Simulation summary

- gas-phase reaction Ge(SiMe3)4 → Ge(SiMe3)3 + SiMe3: ωB97M-V//PBE0-D3(BJ) DH_298 (bond dissociation enthalpy) 316.4 kJ/mol, ΔGr at 298 K and 1 bar 249 kJ/mol, ΔGr at 500 K and 1 bar 202 kJ/mol, ΔGr at 700 K and 1 bar 155 kJ/mol
- gas-phase reaction Ti(NMe2)(OMe)3 → Ti(NMe2)(OMe)2 + OMe: ωB97M-V//PBE0-D3(BJ) (remark: not checked against measurements; unsure, as CCSD(T) disagrees) DH_298 (bond dissociation enthalpy) 379.1 kJ/mol, ΔGr at 298 K and 1 bar 330 kJ/mol, ΔGr at 500 K and 1 bar 293 kJ/mol, ΔGr at 700 K and 1 bar 257 kJ/mol
- gas-phase reaction BCl2(NHEt) → BCl2 + NHEt: r2SCAN-D4//PBE0-D3(BJ) (remark: not checked against measurements) DH_298 (bond dissociation enthalpy) 510.1 kJ/mol
- gas-phase reaction In(dmp) → In + dmp, dmp: 3-dimethylaminopropyl: PBE0-D3(BJ) (remark: not checked against measurements; spin-orbit coupling is treated only roughly) DH_298 (bond dissociation enthalpy) 231.9 kJ/mol, entropy of reaction at 298 K and 1 bar 143 J/(mol K)
- the gas-phase reaction GaMe2(OH) → GaMe(OH) + Me: PBE0-D3(BJ) (remark: not checked against measurements) DH_298 (bond dissociation enthalpy) 301.7 kJ/mol, entropy of reaction at 298 K and 1 bar 153 J/(mol K)
- gas-phase reaction In(acac)3 → In(acac)2 + acac, acac: acetylacetonato: ωB97M-V//PBE0-D3(BJ) (remark: not checked against measurements) DH_298 (bond dissociation enthalpy) 373.8 kJ/mol, ΔGr at 298 K and 1 bar 305 kJ/mol, ΔGr at 500 K and 1 bar 257 kJ/mol, ΔGr at 700 K and 1 bar 210 kJ/mol
- gas-phase reaction TaEtF4 → TaEtF3 + F: ωB97M-V//PBE0-D3(BJ) DH_298 (bond dissociation enthalpy) 587.7 kJ/mol, ΔGr at 298 K and 1 bar 543 kJ/mol, ΔGr at 500 K and 1 bar 513 kJ/mol, ΔGr at 700 K and 1 bar 484 kJ/mol
- gas-phase reaction WCl5(NiPr2) → WCl5 + NiPr2: r2SCAN-D4//PBE0-D3(BJ) (remark: not checked against measurements; spin-orbit coupling is treated only roughly) DH_298 (bond dissociation enthalpy) 178.2 kJ/mol
- gas-phase reaction GaMe2(StBu) → GaMe2 + StBu: CCSD(T)//PBE0-D3(BJ) (remark: not checked against measurements) DH_298 (bond dissociation enthalpy) 356.7 kJ/mol
- the gas-phase reaction BF3(NH3) → BF3 + NH3: ωB97M(2)//PBE0-D3(BJ) (remark: this method missed its lab check) DH_298 (bond dissociation enthalpy) 84.1 kJ/mol
- gas-phase reaction Be(OiPr)2 → Be(OiPr) + OiPr: ωB97M-V//PBE0-D3(BJ) (remark: not checked against measurements) DH_298 (bond dissociation enthalpy) 522.7 kJ/mol, ΔGr at 298 K and 1 bar 471 kJ/mol, ΔGr at 500 K and 1 bar 433 kJ/mol, ΔGr at 700 K and 1 bar 395 kJ/mol
- gas-phase reaction HfCp2I2 → HfCp2I + I: PBE0-D3(BJ) (remark: not checked against measurements) DH_298 (bond dissociation enthalpy) 301.2 kJ/mol, entropy of reaction at 298 K and 1 bar 139 J/(mol K)
- gas-phase reaction Ni(dmp)2 → Ni(dmp) + dmp, dmp: 3-dimethylaminopropyl: r2SCAN-D4//PBE0-D3(BJ) (remark: not checked against measurements) DH_298 (bond dissociation enthalpy) 312.8 kJ/mol
- gas-phase reaction SnCl2(OH2) → SnCl2 + H2O: ωB97M(2)//PBE0-D3(BJ) (remark: not checked against measurements) DH_298 (bond dissociation enthalpy) 63.0 kJ/mol
- the gas-phase reaction NbCl4(NHtBu) → NbCl4 + NHtBu: PBE0-D3(BJ) (remark: not checked against measurements) DH_298 (bond dissociation enthalpy) 251.9 kJ/mol, entropy of reaction at 298 K and 1 bar 194 J/(mol K)
- gas-phase reaction Sn(acac)2 → Sn(acac) + acac, acac: acetylacetonato: CCSD(T)//PBE0-D3(BJ) (remark: not checked against measurements) DH_298 (bond dissociation enthalpy) 350.5 kJ/mol
- gas-phase reaction Ti(NEtMe)4 → Ti(NEtMe)3 + NEtMe: ωB97M-V//PBE0-D3(BJ) (remark: not checked against measurements) DH_298 (bond dissociation enthalpy) 315.1 kJ/mol, ΔGr at 298 K and 1 bar 253 kJ/mol, ΔGr at 500 K and 1 bar 211 kJ/mol, ΔGr at 700 K and 1 bar 168 kJ/mol
- the gas-phase reaction TaF4Br → TaF4 + Br: CCSD(T)//PBE0-D3(BJ) DH_298 (bond dissociation enthalpy) 346.0 kJ/mol
- the gas-phase reaction Mg(MeCp)2 → Mg(MeCp) + MeCp: ωB97M-V//PBE0-D3(BJ) (remark: not checked against measurements) DH_298 (bond dissociation enthalpy) 336.3 kJ/mol, ΔGr at 298 K and 1 bar 279 kJ/mol, ΔGr at 500 K and 1 bar 237 kJ/mol, ΔGr at 700 K and 1 bar 196 kJ/mol
- gas-phase reaction S(OH)2 → S(OH) + OH: PBE0-D3(BJ) (remark: not checked against measurements) DH_298 (bond dissociation enthalpy) 303.2 kJ/mol, entropy of reaction at 298 K and 1 bar 155 J/(mol K)
- gas-phase reaction TeH(NCO) → TeH + NCO: r2SCAN-D4//PBE0-D3(BJ) (remark: not checked against measurements; spin-orbit coupling is treated only roughly) DH_298 (bond dissociation enthalpy) 227.3 kJ/mol
- gas-phase reaction Mo(CO)5(py) → Mo(CO)5 + pyridine, py: pyridine: ωB97M(2)//PBE0-D3(BJ) (remark: this method missed its lab check) DH_298 (bond dissociation enthalpy) 146.7 kJ/mol
- gas-phase reaction Hf(SH)4 → Hf(SH)3 + SH: ωB97M-V//PBE0-D3(BJ) (remark: not checked against measurements) DH_298 (bond dissociation enthalpy) 397.3 kJ/mol, ΔGr at 298 K and 1 bar 347 kJ/mol, ΔGr at 500 K and 1 bar 313 kJ/mol, ΔGr at 700 K and 1 bar 278 kJ/mol
- gas-phase reaction RhCl(cod) → Rh(cod) + Cl, cod: 1,5-cyclooctadiene: PBE0-D3(BJ) (remark: not checked against measurements) DH_298 (bond dissociation enthalpy) 397.4 kJ/mol, entropy of reaction at 298 K and 1 bar 134 J/(mol K)
- the gas-phase reaction SiH2F2 → SiH2F + F: PBE0-D3(BJ) DH_298 (bond dissociation enthalpy) 636.0 kJ/mol, entropy of reaction at 298 K and 1 bar 146 J/(mol K)
- the gas-phase reaction Ti(SiCl3)Cl3 → TiCl3 + SiCl3: CCSD(T)//PBE0-D3(BJ) (remark: not checked against measurements) DH_298 (bond dissociation enthalpy) 180.3 kJ/mol
- gas-phase reaction Ga(iPr-amd)3 → Ga(iPr-amd)2 + iPr-amd, iPr-amd: N,N'-diisopropylacetamidinato: ωB97M-V//PBE0-D3(BJ) (remark: not checked against measurements) DH_298 (bond dissociation enthalpy) 369.2 kJ/mol, ΔGr at 298 K and 1 bar 294 kJ/mol, ΔGr at 500 K and 1 bar 244 kJ/mol, ΔGr at 700 K and 1 bar 194 kJ/mol
- gas-phase reaction Nb(iBu)F4 → NbF4 + iBu: ωB97M(2)//PBE0-D3(BJ) (remark: not checked against measurements) DH_298 (bond dissociation enthalpy) 228.5 kJ/mol
- gas-phase reaction Cu(OAc) → Cu + OAc: PBE0-D3(BJ) (remark: not checked against measurements) DH_298 (bond dissociation enthalpy) 310.9 kJ/mol, entropy of reaction at 298 K and 1 bar 125 J/(mol K)
- gas-phase reaction CuCl(NCMe) → CuCl + MeCN, NCMe: acetonitrile: ωB97M-V//PBE0-D3(BJ) (remark: this method missed its lab check; unsure, as CCSD(T) disagrees) DH_298 (bond dissociation enthalpy) 159.5 kJ/mol, ΔGr at 298 K and 1 bar 116 kJ/mol, ΔGr at 500 K and 1 bar 85 kJ/mol, ΔGr at 700 K and 1 bar 55 kJ/mol
- the gas-phase reaction TaCl2 → TaCl + Cl: PBE0-D3(BJ) (remark: a ground state's spin is unsure; spin-orbit coupling is treated only roughly) DH_298 (bond dissociation enthalpy) 537.0 kJ/mol, entropy of reaction at 298 K and 1 bar 116 J/(mol K)
- gas-phase reaction GaH3(NCMe) → GaH3 + MeCN, NCMe: acetonitrile: PBE0-D3(BJ) (remark: this method missed its lab check) DH_298 (bond dissociation enthalpy) 58.3 kJ/mol, entropy of reaction at 298 K and 1 bar 118 J/(mol K)